| crystal | symmetry | system | method | remark | result |
|---|---|---|---|---|---|
| Sr2ZrRuO6 | I4/m | ε_biax = +4.5% in the (001) plane | PBEsol | - | average volume per atom 13.7 A^3/atom |
| Ru3VO6 | R3 | - | rev-vdW-DF2 | doubtful | electronic density of states near the Fermi level (within about 0.2 eV) 0.691 states/eV per atom |